Task: estimate the r2SCAN result for a Ga atom (bonded to 5 O; 2.60 Å from the defect) at an O vacancy (charge +2; the missing O was bonded to 1 In, 1 Ga and 1 Zn; nearest metals Zn at 1.7 Å, Ga at 2.0 Å, In at 2.3 Å, Ga at 2.6 Å and Ga at 2.8 Å) in amorphous oxide with a metal composition of In:Ga:Zn = 1:3:2 (remark: such values missed their lab check; a learned potential made the glass).
Answer: ⁷¹Ga quadrupolar coupling constant C_Q 17.9 MHz and asymmetry ηQ of the quadrupole coupling tensor 0.74

Q: What does HSE06 on r²SCAN geometries give for a Ga atom (bonded to 4 O; 3.84 Å from the defect) at an O vacancy (charge 0; the missing O was bonded to 1 In, 1 Ga and 2 Zn; nearest metals Zn at 1.7 Å, Ga at 1.8 Å, Zn at 2.3 Å, In at 2.4 Å and Zn at 2.9 Å) in amorphous InGaZnO4 (cooled at 3 K/ps) (remark: such values missed their lab check; a learned potential made the glass)?
A: The ⁷¹Ga quadrupolar coupling constant C_Q is -11.1 MHz.

Q: What does HSE06 on r²SCAN geometries give for a Ga atom (bonded to 4 O at 1.83 to 1.86 Å) in non-crystalline In-Ga oxide of metal composition In:Ga = 2:1 (melt-quench model no. 2, without defects) (remark: such values missed their lab check; a learned potential made the glass)?
A: The ⁷¹Ga quadrupolar coupling constant C_Q is -12.3 MHz.

Q: What does r2SCAN give for a Ga atom (bonded to 4 O; 3.29 Å from the defect) at an O vacancy holding one H (charge -1; as H on metal; the missing O was bonded to 1 Ga and 3 Zn; nearest metals Ga at 1.5 Å, Zn at 1.7 Å, Zn at 1.8 Å, Zn at 2.0 Å and Ga at 3.3 Å) in non-crystalline Ga-Zn oxide of metal composition Ga:Zn = 1:1 (remark: such values missed their lab check; a learned potential made the glass; metals trap two of the electrons, and in HSE06 such forms are almost never as stable as charge +1)?
A: The ⁷¹Ga quadrupolar coupling constant C_Q is -24.8 MHz and the asymmetry ηQ of the quadrupole coupling tensor is 0.33.

Task: estimate the r2SCAN result for a Ga atom (bonded to 4 O at 1.81 to 1.90 Å) (the higher in coupling of 2 such) in amorphous Ga2O3 (melt-quench model no. 1, without defects) (remark: such values missed their lab check; a learned potential made the glass).
Answer: ⁷¹Ga quadrupolar coupling constant C_Q 22.4 MHz and asymmetry ηQ of the quadrupole coupling tensor 0.21

Task: estimate the LAK on r²SCAN geometries result for a Ga atom (bonded to 5 O at 1.89 to 2.00 Å) in amorphous oxide with a metal composition of In:Ga:Zn = 2:1:1 (melt-quench model no. 3, without defects) (remark: such values missed their lab check; a learned potential made the glass; the sign means little, as η is near 1).
Answer: ⁷¹Ga quadrupolar coupling constant C_Q -12.3 MHz

Q: What does LAK on r²SCAN geometries give for a Ga atom (bonded to 5 O at 1.85 to 2.04 Å) in amorphous In-Ga-Zn oxide (In:Ga:Zn = 1:4:1) (defect-free, quenched sample 1) (remark: such values missed their lab check; a learned potential made the glass)?
A: The ⁷¹Ga quadrupolar coupling constant C_Q is -19.9 MHz.

Q: What does r2SCAN give for a Ga atom (bonded to 5 O; 3.43 Å from the defect) at an O vacancy (charge +2; the missing O was bonded to 3 In and 1 Zn; nearest metals In at 2.4 Å, In at 2.4 Å, In at 2.5 Å, Zn at 2.5 Å and Zn at 3.2 Å) in amorphous oxide with a metal composition of In:Ga:Zn = 4:1:1 (remark: such values missed their lab check; a learned potential made the glass; the sign means little, as η is near 1)?
A: The ⁷¹Ga quadrupolar coupling constant C_Q is -12.2 MHz and the asymmetry ηQ of the quadrupole coupling tensor is 0.96.